First-principles data

hexagonal TbNi4B (space group P6/mmm, hexagonal)
functional: r²SCAN
unscreened plasma energy of free electrons: 3.66 eV
least unscreened plasma energy over polarisations: 2.87 eV
lowest plasmon: 12.34 eV
plasmonic quality −ε1/ε2 at 633 nm: 0.23
sunlight absorbed by an opaque piece: 37 %
daylight through a 10 nm film: 20 %

cubic K3Hg4F12 (space group Im-3, cubic)
functional: r²SCAN
unscreened plasma energy of free electrons: 1.87 eV
lowest plasmon: 1.23 eV
width of clear window above plasmon: 3.02 eV
sunlight absorbed by an opaque piece: 79 %
daylight through a 10 nm film: 97 %
mean interband ε2 from 800 to 2500 nm: 0.19

HfNbMn4 (space group F-43m)
functional: r²SCAN
unscreened plasma energy of free electrons: 1.04 eV
lowest plasmon: 8.58 eV
sunlight absorbed by an opaque piece: 42 %
daylight through a 10 nm film: 20 %
mean interband ε2 from 800 to 2500 nm: 46

orthorhombic Mg2Pd5Te (space group Pbam, orthorhombic)
functional: r²SCAN
unscreened plasma energy of free electrons: 3.88 eV
least unscreened plasma energy over polarisations: 3.76 eV
plasmonic quality −ε1/ε2 at 633 nm: 0.26
sunlight absorbed by an opaque piece: 39 %
daylight through a 10 nm film: 25 %
width of hyperbolic range: 0.00 eV

tetragonal SrCaSn2As2 (space group P4mm, tetragonal)
functional: r²SCAN+rVV10
unscreened plasma energy of free electrons: 4.18 eV
least unscreened plasma energy over polarisations: 1.96 eV
lowest plasmon: 13.68 eV
sunlight absorbed by an opaque piece: 54 %
daylight through a 10 nm film: 41 %
width of hyperbolic range: 0.39 eV

orthorhombic Sc2TiRh3 (space group Cmmm, orthorhombic)
functional: r²SCAN
unscreened plasma energy of free electrons: 4.56 eV
least unscreened plasma energy over polarisations: 4.02 eV
lowest plasmon: 10.96 eV
plasmonic quality −ε1/ε2 at 633 nm: 0.09
sunlight absorbed by an opaque piece: 45 %
daylight through a 10 nm film: 35 %

tetragonal Ru2RhGa3 (space group P4/mmm, tetragonal)
functional: r²SCAN
unscreened plasma energy of free electrons: 6.00 eV
least unscreened plasma energy over polarisations: 5.23 eV
lowest plasmon: 19.70 eV
sunlight absorbed by an opaque piece: 42 %
daylight through a 10 nm film: 37 %
width of hyperbolic range: 0.00 eV

tetragonal La2Pt3ZnGe4 (space group P-4m2, tetragonal)
functional: r²SCAN
unscreened plasma energy of free electrons: 4.59 eV
least unscreened plasma energy over polarisations: 2.95 eV
lowest plasmon: 14.82 eV
sunlight absorbed by an opaque piece: 44 %
daylight through a 10 nm film: 30 %
width of hyperbolic range: 0.00 eV

HfBi2 (space group I4/mcm)
functional: r²SCAN+rVV10
unscreened plasma energy of free electrons: 2.60 eV
least unscreened plasma energy over polarisations: 2.29 eV
lowest plasmon: 16.93 eV
sunlight absorbed by an opaque piece: 42 %
daylight through a 10 nm film: 14 %
width of hyperbolic range: 0.00 eV

tetragonal La5Ru2Ag (space group I4/mcm, tetragonal)
functional: r²SCAN
unscreened plasma energy of free electrons: 2.59 eV
least unscreened plasma energy over polarisations: 2.45 eV
lowest plasmon: 10.60 eV
plasmonic quality −ε1/ε2 at 633 nm: 0.27
sunlight absorbed by an opaque piece: 37 %
daylight through a 10 nm film: 21 %

hexagonal Mg3Pd2AuIn3 (space group P-62m, hexagonal)
functional: r²SCAN
unscreened plasma energy of free electrons: 5.24 eV
least unscreened plasma energy over polarisations: 5.18 eV
lowest plasmon: 11.26 eV
plasmonic quality −ε1/ε2 at 633 nm: 0.62
sunlight absorbed by an opaque piece: 31 %
daylight through a 10 nm film: 23 %

tetragonal SrTaNbIr2 (space group I-4m2, tetragonal)
functional: r²SCAN
unscreened plasma energy of free electrons: 3.74 eV
least unscreened plasma energy over polarisations: 2.91 eV
lowest plasmon: 14.27 eV
sunlight absorbed by an opaque piece: 51 %
daylight through a 10 nm film: 32 %
width of hyperbolic range: 0.00 eV

orthorhombic TiCoRhCu (space group Pmmm, orthorhombic)
functional: r²SCAN
unscreened plasma energy of free electrons: 3.75 eV
least unscreened plasma energy over polarisations: 2.91 eV
lowest plasmon: 11.45 eV
sunlight absorbed by an opaque piece: 38 %
daylight through a 10 nm film: 8 %
width of hyperbolic range: 0.00 eV

orthorhombic CaMgAuAl (space group Cmc21, orthorhombic)
functional: r²SCAN
unscreened plasma energy of free electrons: 4.51 eV
least unscreened plasma energy over polarisations: 3.74 eV
lowest plasmon: 10.85 eV
plasmonic quality −ε1/ε2 at 633 nm: 0.05
sunlight absorbed by an opaque piece: 38 %
daylight through a 10 nm film: 26 %

tetragonal SrLa4Al5 (space group P4/mmm, tetragonal)
functional: r²SCAN
unscreened plasma energy of free electrons: 3.02 eV
least unscreened plasma energy over polarisations: 2.57 eV
lowest plasmon: 11.83 eV
plasmonic quality −ε1/ε2 at 633 nm: 0.19
sunlight absorbed by an opaque piece: 39 %
daylight through a 10 nm film: 18 %

orthorhombic TbCoSi2 (space group Cmcm, orthorhombic)
functional: r²SCAN
unscreened plasma energy of free electrons: 4.68 eV
least unscreened plasma energy over polarisations: 2.75 eV
lowest plasmon: 17.37 eV
sunlight absorbed by an opaque piece: 47 %
daylight through a 10 nm film: 37 %
width of hyperbolic range: 0.00 eV

tetragonal Ca2Ir3PdGa4 (space group P-4m2, tetragonal)
functional: r²SCAN
unscreened plasma energy of free electrons: 4.05 eV
least unscreened plasma energy over polarisations: 3.43 eV
lowest plasmon: 13.74 eV
plasmonic quality −ε1/ε2 at 633 nm: 0.29
sunlight absorbed by an opaque piece: 37 %
daylight through a 10 nm film: 23 %

tetragonal Zr2MoPd (space group P4/mmm, tetragonal)
functional: r²SCAN
unscreened plasma energy of free electrons: 5.17 eV
least unscreened plasma energy over polarisations: 4.81 eV
lowest plasmon: 11.55 eV
sunlight absorbed by an opaque piece: 37 %
daylight through a 10 nm film: 15 %
width of hyperbolic range: 0.00 eV

monoclinic Y6As5Te (space group C2/m, monoclinic)
functional: r²SCAN+rVV10
unscreened plasma energy of free electrons: 3.27 eV
lowest plasmon: 0.97 eV
width of clear window above plasmon: 0.50 eV
sunlight absorbed by an opaque piece: 64 %
daylight through a 10 nm film: 40 %
width of hyperbolic range: 0.00 eV

orthorhombic MgPd4Au (space group Cmmm, orthorhombic)
functional: r²SCAN
unscreened plasma energy of free electrons: 5.11 eV
least unscreened plasma energy over polarisations: 4.95 eV
plasmonic quality −ε1/ε2 at 633 nm: 0.47
sunlight absorbed by an opaque piece: 33 %
daylight through a 10 nm film: 27 %
width of hyperbolic range: 0.00 eV

monoclinic AgTi4S8 (space group C2/m, monoclinic)
functional: r²SCAN
unscreened plasma energy of free electrons: 2.20 eV
least unscreened plasma energy over polarisations: 1.24 eV
lowest plasmon: 0.63 eV
width of clear window above plasmon: 0.00 eV
sunlight absorbed by an opaque piece: 65 %
daylight through a 10 nm film: 41 %

trigonal BaYPd2As2 (space group P-3m1, trigonal)
functional: r²SCAN
unscreened plasma energy of free electrons: 3.58 eV
least unscreened plasma energy over polarisations: 0.48 eV
lowest plasmon: 12.68 eV
sunlight absorbed by an opaque piece: 54 %
daylight through a 10 nm film: 35 %
width of hyperbolic range: 0.46 eV

tetragonal Ti3S (space group I-4, tetragonal)
functional: r²SCAN
unscreened plasma energy of free electrons: 1.67 eV
least unscreened plasma energy over polarisations: 1.45 eV
lowest plasmon: 20.21 eV
plasmonic quality −ε1/ε2 at 633 nm: 0.02
sunlight absorbed by an opaque piece: 41 %
daylight through a 10 nm film: 20 %

monoclinic Sr2Rh2Ge (space group C2/c, monoclinic)
functional: r²SCAN
unscreened plasma energy of free electrons: 2.55 eV
least unscreened plasma energy over polarisations: 1.73 eV
lowest plasmon: 10.69 eV
sunlight absorbed by an opaque piece: 48 %
daylight through a 10 nm film: 29 %
width of hyperbolic range: 0.00 eV